DFT results

compound & space group & case & method & remark & result \\
\hline
interstitial hydrogen close to the interface between HfO$_{2}$ and GaN(0001) & - & 1.1 Å into the amorphous HfO2 from interface 1, the Ga face, (0001), of GaN against HfO2, bonded to 1 O at charge +1, bonded to 1 Ga + 1 Hf at charge -1 & TASK & one site in one model; its depth differs with its charge; the same calculation in HSE06 missed its lab check & thermodynamic charge transition level ε(+1/-1) referenced to the GaN valence band maximum 2.95 eV \\
tetragonal HfSiO$_{4}$ & #141 & H–Y complex (H$_\text{i}$–Y$_\text{Hf}$), in its lowest form at each charge & r2SCAN & not checked against measurements & relaxation volume in charge state 0 9.8 Å3; dE_f/dε for biaxial strain in the (001) plane, tension positive, q = 0 -194 meV/%; strain derivative of the defect formation energy for uniaxial stress along [100] (tensile strain positive), charge state 0, minimum over defect orientations -114 meV/%; highest slope of formation energy vs. tensile strain among defect orientations, uniaxial stress along [100], charge 0 -71 meV/% \\